{"formula": "silicon (100)-(2×1) surface, dimer dangling bonds each saturated by one H", "case": "reaction Si-H* + MoCl5 → Si-MoCl4* + HCl (ligand exchange on a hydrogen-ended surface), 1.18 nm² surface cell", "xc": "transition-state theory on HSE06-D3(BJ)//r2SCAN+rVV10", "remark": "not checked against measurements", "log10 k_ads→TS (k in s⁻¹) at 300 °C": 7.6, "log10 k_ads→TS (k in s⁻¹) at 400 °C": 8.4}
{"formula": "silanol-terminated SiO₂(101) in the α-cristobalite structure, α_OH = 4.9 OH/nm² (single silanols only)", "case": "reaction O-Hf(OMe)3* + H2O → O-Hf(OH)(OMe)2* + MeOH (co-reactant's ligand exchange; following O-H* + Hf(OMe)4 → O-Hf(OMe)3* + MeOH; the grafted Hf is bonded to one O and one OH of the surface), 1.63 nm² surface cell", "xc": "transition-state theory on r2SCAN+rVV10", "remark": "this method missed its lab check on barriers; the products lie above the transition state", "log10 k_ads→TS (k in s⁻¹) at 100 °C": 9.1, "log10 k_ads→TS (k in s⁻¹) at 200 °C": 9.8, "log10 k_ads→TS (k in s⁻¹) at 300 °C": 10.2, "log10 k_ads→TS (k in s⁻¹) at 400 °C": 10.5}
{"formula": "otherwise clean Si(001)-2×1, with its top three layers of Ge", "case": "reaction Cl* + H* → HCl(g) (recombinative desorption) at neighbouring atoms of two dimers in one row (Ge-Cl and Ge-H), 2.36 nm² surface cell", "xc": "transition-state theory on HSE06-D3(BJ)//r2SCAN+rVV10", "remark": "r2SCAN+rVV10 missed its lab check on barriers; a state with two lone dangling bonds may have a lower, spin-polarized form; the products lie above the transition state", "log k (base 10, s⁻¹), 400 °C": 3.8, "log k (base 10, s⁻¹), 600 °C": 5.9, "log k (base 10, s⁻¹), 800 °C": 7.2, "log k (base 10, s⁻¹), 1000 °C": 8.1}